compound & symmetry & functional & remark & heat of formation [eV/atom] \\
\hline
Ca2LiGe3Al4 & P-4m2 & HSE & doubtful: it includes the strain energy of another functional's geometry & -0.26 \\
Hf$_{3}$Si$_{2}$ & P4/mbm, no. 127 & HSE & - & -0.86 \\
CuIn$_{3}$Sb$_{2}$Se$_{2}$ & P$\bar{4}$m2, no. 115 & r²SCAN & - & -0.35 \\
C$_{7}$H$_{7}$BrO$_{4}$ & P$\bar{1}$, no. 2 & PBEsol+D3 & doubtful: it includes the strain energy of another functional's geometry & -0.50 \\
YSeCl & Pmmn & SevenNet-0+D3(BJ) (machine-learned potential) & - & -2.17 \\
Y$_{2}$Au$_{5}$P$_{2}$ & P4/mmm, no. 123 & r²SCAN & - & -0.54 \\
Rb$_{4}$Ta$_{3}$NbO$_{12}$ & Im$\bar{3}$m, no. 229 & GGA-PBEsol & - & -2.64 \\
Sn$_{2}$HgSeTe$_{2}$ & I4/mmm, no. 139 & SevenNet-l3i5 (machine-learned potential) & - & -0.25 \\
TiGeO$_{4}$ & I$\bar{4}$, no. 82 & GGA-PBEsol & - & -2.33 \\
RbTlSc2S4 & P-6m2 & GAM & - & -1.25 \\
Co2Ag3Ir3 & Amm2 & r²SCAN & doubtful: it includes the strain energy of another functional's geometry & 0.32 \\
Ta$_{2}$NbW$_{5}$ & Cmmm, no. 65 & r²SCAN & - & -0.08 \\
Rb3K2HgSb2 & R-3m & r²SCAN & - & -0.46 \\
In2AsSb & R3m & SevenNet-l3i5 (machine-learned potential) & - & -0.16 \\
MgBe3SeTe3 & Amm2 & r²SCAN & - & -0.57 \\
LuHfNi$_{2}$Ga$_{4}$ & Amm2, no. 38 & HSE & doubtful: it includes the strain energy of another functional's geometry & -0.66 \\